Calculated properties

formula & space group & system & functional & theoretical band-gap energy [eV] \\
\hline
Mg2 O3 Zn1 & I4/mmm, No. 139 & - & PBE0@PBE & 5.05 \\
Au1 Cu1 Sn8 & C222, No. 21 & uniaxial [010] strain of +1% & revPBE & 0.00 \\
NaLaTi2O6 & P4/mmm & - & HSEsol & 3.39 \\
O2 S1 Se1 Sr2 & Cc, No. 9 & +1% (001) biaxial strain & PBEsol & 1.18 \\
Cl6 Lu1 Y1 & C2, No. 5 & uniaxial [100] strain of -1% & PBE0 & 6.80 \\
MgHf2O5 & Cmcm & - & WC & 4.79 \\
Al1 N3 Sc2 & R3, No. 146 & - & PBEsol & 1.28 \\
Al1 B1 N2 & Cm, No. 8 & uniaxial [010] strain of +4.5% & mBJ & 4.06 \\